First-principles data

Compound, Symmetry, Functional, Remark, E_surf [J m⁻²]
K2Sr14Ge3Te9(100) surface, P2, r2SCAN+rVV10, perhaps lowered by a distortion, 0.7
Sc3Ag2Zn2(001) surface, Immm, r²SCAN, -, 1.2